First-principles data

| crystal | space group | theory | result |
|---|---|---|---|
| Ag2GeF6 | P21/c | r2SCAN shifted to the HSE06 gap | refractive index (589 nm, 23° from c) 1.58; refractive index for 589 nm light polarised parallel to the b-axis 1.58; refractive index for 589 nm light polarised at an angle of 55° to the a-axis 1.61 |
| PbNdInCl6 | P-31c | r2SCAN+rVV10 shifted to the HSE06 gap | refractive index perpendicular to the c axis at 589 nm 1.99; n (E ∥ c, λ = 589 nm) 1.94 |
| CuMn4O8 | C2/m | r2SCAN+U shifted to the HSE06 gap | refractive index for 589 nm light polarised at an angle of 8° to the a-axis 2.30; refractive index approximately perpendicular to (001) at a wavelength of 589 nm 2.43; refractive index for 589 nm light polarised parallel to the b-axis 2.56 |
| Li4FePo3O12 | P2 | r2SCAN shifted to the HSE06 gap | n (E ∥ c, λ = 589 nm) 2.41; refractive index at 589 nm for light polarized along a 2.76; refractive index for 589 nm light polarised parallel to the b-axis 2.99 |
| NaLiSb2S4 | C2 | r2SCAN shifted to the HSE06 gap | refractive index for 589 nm light polarised parallel to the b-axis 3.13; refractive index (589 nm, nearly ⊥ bc plane) 3.24; refractive index (589 nm, 7° from c) 3.59 |
| Sr2GeSe3 | C2/c | r2SCAN+rVV10 shifted to the HSE06 gap | refractive index for 589 nm light polarised parallel to the b-axis 2.78; index of refraction for 589 nm light polarized perpendicular to the bc-plane 2.85; n (E ∥ c, λ = 589 nm) 2.95 |
| tetragonal Aurivillius-phase BaBi4Ti4O15 | - | r2SCAN shifted to the HSE06 gap with spin–orbit coupling | refractive index perpendicular to the c axis at 589 nm 2.66; n (E ∥ c, λ = 589 nm) 2.60 |
| CsLiP2O6 | Fdd2 | r2SCAN shifted to the HSE06 gap | refractive index at 589 nm for light polarized along a 1.57; refractive index for 589 nm light polarised parallel to the b-axis 1.57; n (E ∥ c, λ = 589 nm) 1.56 |
| Np3CmO8 | R-3m | r2SCAN shifted to the HSE06 gap | refractive index perpendicular to the c axis at 589 nm 1.45; n (E ∥ c, λ = 589 nm) 2.59 |
| Ba2CdNpS5 | Cmc21 | r2SCAN+rVV10 shifted to the HSE06 gap | refractive index at 589 nm for light polarized along a 2.51; refractive index for 589 nm light polarised parallel to the b-axis 2.47; n (E ∥ c, λ = 589 nm) 2.38 |
| MgScGaCl6 | P-31c | r2SCAN+rVV10 shifted to the HSE06 gap | refractive index perpendicular to the c axis at 589 nm 1.91; n (E ∥ c, λ = 589 nm) 1.92 |
| Rb5TaTl2As4 | Pnma | r2SCAN+rVV10 shifted to the HSE06 gap | refractive index at 589 nm for light polarized along a 3.15; refractive index for 589 nm light polarised parallel to the b-axis 3.72; n (E ∥ c, λ = 589 nm) 3.50 |
| KAuTe2 | P4/mbm | r2SCAN+rVV10 shifted to the HSE06 gap | refractive index perpendicular to the c axis at 589 nm 3.57; n (E ∥ c, λ = 589 nm) 5.48 |
| Y2W2O9 | P-1 | r2SCAN shifted to the HSE06 gap | refractive index for 589 nm light polarised at an angle of 38° to the a-axis 2.09; refractive index for 589 nm light polarised at an angle of 37° to the b-axis 2.20; refractive index (589 nm, 36° from c) 2.29 |
| LiBe2AlTe4 | I-42m | r2SCAN+rVV10 shifted to the HSE06 gap | refractive index perpendicular to the c axis at 589 nm 2.70; n (E ∥ c, λ = 589 nm) 2.73 |
| CsKSe | Pnma | r2SCAN+rVV10 shifted to the HSE06 gap | refractive index at 589 nm for light polarized along a 2.04; refractive index for 589 nm light polarised parallel to the b-axis 2.02; n (E ∥ c, λ = 589 nm) 2.04 |